DFT results

perovskite CaTiO3 with 1 K for Ca and 1 Nb for Ti per 8 formula units, single stress-free SQS cell, P1, axes apc ≤ bpc ≤ cpc by DFT-LDA (remark: not checked against measurements; the perovskite cell's tilts and polarity may come from its cation order; the cell is polar, so this may be a frozen ferroelectric's response; includes local shifts around the defects) => ionic contribution to the polarization based on formal charges 9.1 μC/cm2